Calculated properties

At the transition-state theory on HSE06-D3(BJ)//r2SCAN+rVV10 level, the reaction NH2* + MeOH → OMe* + NH3 (surface group's replacement) on GaN(10-10) with every surface Ga capped by one NH2 and every surface N by one H (0.99 nm² supercell) (remark: not checked against measurements) shows a log10(k/s⁻¹) from the adsorbed state at 300 °C of 2.2 and a log10(k/s⁻¹) from the adsorbed state at 400 °C of 3.6.

At the transition-state theory on rev-vdW-DF2//r2SCAN+rVV10 level, the reaction Si-H* + V(NMe2)4 → Si-V(NMe2)3* + HNMe2 (ligand exchange on a hydrogen-ended surface) on H-saturated Si(100)-(2×1) dimer surface, one H per dimer atom (1.18 nm² surface cell) (remark: not checked against measurements; a lower path may exist) shows a log10(k/s⁻¹) from the adsorbed state at 100 °C of 3.4, a log10(k/s⁻¹) from the adsorbed state at 200 °C of 5.3, a log10(k/s⁻¹) from the adsorbed state at 300 °C of 6.5 and a log10(k/s⁻¹) from the adsorbed state at 400 °C of 7.4.

According to transition-state theory on HSE06-D3(BJ)//r2SCAN+rVV10 with a CCSD(T) cluster correction, the reaction O-SiH3* + AcOH → O-SiH2(OAc)* + H2 (co-reactant's ligand exchange; following O-H* + SiH3(NiPr2) → O-SiH3* + HNiPr2; the grafted Si is bonded to one O of the surface) on α-cristobalite SiO2(101) with a single-silanol density of 4.9 nm⁻² (1.63 nm² supercell) (remark: r2SCAN+rVV10 missed its lab check on barriers) has a log10(k/s⁻¹) from the adsorbed state at 300 °C of -0.1 and a log10(k/s⁻¹) from the adsorbed state at 400 °C of 1.6.

According to transition-state theory on HSE06-D3(BJ)//r2SCAN+rVV10 with a ωB97M-V cluster correction, the etch step (*Ge)2GeF2 + HF(g) + NH3(g) → (*Ge)GeF3 + *GeH + NH3(g) (HF breaking the Ge-Ge back bond, with NH3 as the proton's relay; once the site has reacted with 1 HF) on (100) germanium with a 2×1 dimer reconstruction and every dimer atom singly H-terminated (1.28 nm² surface cell) (remark: r2SCAN+rVV10 missed its lab check on barriers) has a log10(k/s⁻¹) for barrier crossing from the adsorbed state at 25 °C of -13.1, a log10(k/s⁻¹) for barrier crossing from the adsorbed state at 250 °C of -2.2 and a log10(k/s⁻¹) for barrier crossing from the adsorbed state at 600 °C of 3.6.

According to transition-state theory on rev-vdW-DF2//r2SCAN+rVV10, the etch step (*N)2(*NH)SiCl + HF(g) + H2O(g) → (*N)2SiClF + *NH2 + H2O(g) (HF breaking the Si-N back bond (to *NH), with H2O as the proton's relay) on (0001)-oriented β-Si3N4 capped with Cl and NH at respective areal densities of 6.0 and 6.0 per nm² (1.50 nm² surface cell) (remark: r2SCAN+rVV10 missed its lab check on barriers; a lower path may exist; the path runs on past a lower adduct) has a log10(k/s⁻¹) for barrier crossing from the adsorbed state at 25 °C of -26.0, a log10(k/s⁻¹) for barrier crossing from the adsorbed state at 250 °C of -11.0 and a log10(k/s⁻¹) for barrier crossing from the adsorbed state at 600 °C of -3.2.